Simulation summary

* monoclinic HfO2 in P21/c, monoclinic, C_O-W_Hf pair: PBE0 (remark: C_O–W_Hf can rearrange into a lower defect) E_b for C_O[+] + W_Hf[+] → (C_O-W_Hf)[2+] (energy cost of separating the pair) 1.76 eV, E_b for C_O[−] + W_Hf[+] → (C_O-W_Hf)[0] (energy cost of separating the pair) 3.24 eV, E_b for C_O[2−] + W_Hf[+] → (C_O-W_Hf)[−] (energy cost of separating the pair) 2.01 eV, E_b for C_O[2−] + W_Hf[0] → (C_O-W_Hf)[2−] (energy cost of separating the pair) 0.47 eV, E_b for C_O[2−] + W_Hf[−] → (C_O-W_Hf)[3−] (energy cost of separating the pair) -0.19 eV